a-La17.9Al10.7Hf9.5O61.9 was studied in r2SCAN+rVV10 (remark: a learned potential made the glass), where its mean Born charge of Al equals 2.75 e, its mean Born charge of Hf equals 4.67 e, its mean Born charge of La equals 4.08 e and its mean Born charge of O equals -2.37 e.
Within r2SCAN+rVV10, amorphous Hf67Si27Ti6 oxide (remark: a learned potential made the glass) is found to have a mean Born charge of Hf of 4.84 e, a mean Born charge of O of -2.24 e, a mean Born charge of Si of 3.59 e and a mean Born charge of Ti of 4.50 e.
Within r2SCAN+rVV10, a-InAsSe (atomic ratio In:As:Se = 17:48:35) (remark: a learned potential made the glass) is found to have a mean Born charge of As of 0.30 e, a mean Born charge of In of 3.22 e and a mean Born charge of Se of -1.98 e.
Within r2SCAN+rVV10, a-Sn11.5In11.1Zn9.9Ga7.1O60.3 (remark: a learned potential made the glass) is found to have a mean Born charge of Ga of 2.99 e, a mean Born charge of In of 3.26 e, a mean Born charge of O of -2.08 e, a mean Born charge of Sn of 4.03 e and a mean Born charge of Zn of 2.18 e.
amorphous La95Zr5 oxide was studied in r2SCAN+rVV10 (remark: a learned potential made the glass), where its mean Born charge of La equals 4.04 e, its mean Born charge of O equals -2.67 e and its mean Born charge of Zr equals 4.62 e.
Within r2SCAN+rVV10, a-GeSbTeSe (atomic ratio Ge:Sb:Te:Se = 23:23:25:29) (remark: a learned potential made the glass) is found to have a mean Born charge of Ge of 2.16 e, a mean Born charge of Sb of 2.61 e, a mean Born charge of Se of -2.25 e and a mean Born charge of Te of -1.90 e.
Within r2SCAN+rVV10, a-Si27.9B4.6Al3.2O57.9N6.4 (remark: a learned potential made the glass) is found to have a mean Born charge of Al of 2.65 e, a mean Born charge of B of 2.04 e, a mean Born charge of N of -1.85 e, a mean Born charge of O of -1.64 e and a mean Born charge of Si of 3.18 e.
a-Si26.5Ba10.3O63.2 was studied in r2SCAN+rVV10 (remark: a learned potential made the glass), where its mean Born charge of Ba equals 2.61 e, its mean Born charge of O equals -1.75 e and its mean Born charge of Si equals 3.16 e.
Within r2SCAN+rVV10, a-Si18.9Al9.8Ge6.3O65 (remark: a learned potential made the glass) is found to have a mean Born charge of Al of 2.68 e, a mean Born charge of Ge of 3.22 e, a mean Born charge of O of -1.65 e and a mean Born charge of Si of 3.22 e.
Within r2SCAN+rVV10, a-Sn19.6In12.9Zn4.4O63 (remark: a learned potential made the glass) is found to have a mean Born charge of In of 3.34 e, a mean Born charge of O of -2.10 e, a mean Born charge of Sn of 4.06 e and a mean Born charge of Zn of 2.20 e.
a-Sn26.1Zn6Ge3.2O64.7 was studied in r2SCAN+rVV10 (remark: a learned potential made the glass), where its mean Born charge of Ge equals 3.71 e, its mean Born charge of O equals -2.04 e, its mean Born charge of Sn equals 4.08 e and its mean Born charge of Zn equals 2.25 e.
Within r2SCAN+rVV10, a-Al21.8Hf15.2O63 (remark: a learned potential made the glass) is found to have a mean Born charge of Al of 2.93 e, a mean Born charge of Hf of 4.76 e and a mean Born charge of O of -2.16 e.